DFT results

We ran HSE06 hybrid DFT on the InPd$_2$La$_3$Mg$_3$ (10$\bar{1}$0) surface in P$\bar{6}$2m (d$_{slab}$ = 19.6 Å) (remark: doubtful: it includes the strain energy of another functional's geometry) and found that its surface energy γ is 0.98 J m-2. When the (11-20) surface of GeC in P-6m2 (4.8 Å film) is calculated with r2SCAN+D3(BJ), the surface energy γ is 2.14 J m-2.